DFT results

Crystal & Symmetry & Case & Functional & Result \\
\hline
Bi3Sb3SeTe8 & P1 & neutral Se-on-Te antisite (site 1 of 8), 30-atom cell, from the pure elements & PET-MAD-S 1.6+D3(BJ) (machine-learned potential) & energy of formation -0.15 eV \\
MoSeTe & R3m, no. 160 & sheet, 4 ML & SevenNet-0+D3(BJ) (machine-learned potential) & energy of cleavage 0.58 J m-2 \\
Ti$_2$BC & - & (100) film, about 9 Å thick, orientation given in the ordered crystal's axes, with manganese in place of the outermost titanium & PBEsol & average nearest-neighbor distance ⟨d$_{NN}$⟩ 1.963 Å; thickness t measured between outermost atomic centres 6.859 Å; distance from a substituent to the closest unsubstituted atom of the slab 1.919 Å \\
LaNd$_3$Zr$_4$O$_{14}$ & R$\bar{3}$m, no. 166 & - & MACE-MPA-0 (machine-learned potential) & VRH shear modulus G 84.99 GPa; aggregate Young's modulus Y (VRH) 217.8 GPa; frequency of the highest optical mode at Γ in the computed cell 718.0 cm-1; alloy formation enthalpy from the Fd$\bar{3}$m parent compounds Nd$_2$Zr$_2$O$_7$ and La$_2$Zr$_2$O$_7$ 0.168 meV/atom; Voigt-Reuss-Hill Poisson ratio ν$_{VRH}$ 0.281; polycrystalline longitudinal sound velocity 6.771 km/s \\
BiSb3Te6 & Cm & - & PBE+D3(BJ) & cell volume per atom 31.3 A^3/atom \\
delta-Ni$_2$Al$_3$ (10$\bar{1}$0) surface & P$\bar{3}$m1, no. 164 & film 10.5 angstroms in thickness & PBEsol & DOS within ~0.2 eV of E$_F$ 0.432 states/eV per atom \\
AlGaN2 & P3m1 & (11-20) surface, 4.7 Å film & PBE0@PBE & ionization energy 6.74 eV \\
beta1-NiZn & P4/mmm, no. 123 & Fe$_{\mathrm{Ni}}$ defect, dopant: Fe, 6.25% & LDA & DOS within ~0.4 eV of E$_F$ 0.446 states/eV per atom; spin polarization P close to the Fermi level -18.51 %; total spin moment per cell 1.817 μB; maximum spin magnetic moment on a single atom 1.987 μB \\